Calculated properties

When Pb on the Mg site (PbMg) in CsCl-type MgSc (1 in 16) is calculated with r2SCAN+SOC (remark: doubtful: it includes the strain energy of another functional's geometry), the substitution energy is -1.3 eV.
When an ultrathin sheet of GeC (germanium carbide) is calculated with PBE, the ionization energy is 4.8 eV.
When Co2CuS4 (space group Fd-3m, #227) is calculated with LDA (remark: doubtful: it includes the strain energy of another functional's geometry), the energy of formation is -0.6 eV/atom.
We ran PBEsol on a (010)-oriented surface of AgGaSeTe (space group Cm, #8) (4.0 Å film) (remark: doubtful: the cells may differ in a second way, such as a distortion that only some of them made, so their differences needn't come from the stated change) and found that its density of states within about 0.2 eV of the Fermi level is 0.248 states/eV per atom.
We ran PBE+D3 on an ultrathin sheet of CuSe (cupric selenide) (space group Pmmn, #59) (4 layers) and found that its density of states within about 0.2 eV of the Fermi level is 0.439 states/eV per atom.
We ran PBE on a (100)-oriented surface of VWN2 (space group Imm2, #44) (4.2 Å film) and found that its mean distance to the nearest neighbour is 2.022 Å, its distance between the film's outermost nuclei is 2.665 Å and its shortest distance between two atoms is 1.985 Å.
When a (010)-oriented surface of MgCdZn2O4 (space group Cm, #8) (6.6 Å film) is calculated with PBE+D3(BJ), the theoretical smallest direct gap is 1.597 eV.
We ran PBEsol on a (100)-oriented surface of ordered Ge0.5Si0.5O2 (space group C2/m, #12) (4.4 Å film) and found that its work function is 6.5 eV.